{"formula": "WCO", "sg": "C2/m", "xc": "DFT-r2SCAN", "mean distance from the O site to its 15 nearest neighbours [Å]": 2.535}